First-principles data

formula	symmetry	method	formation energy from the elements [eV/atom]
Ag2CuAl	P3m1	PBEsol	0.0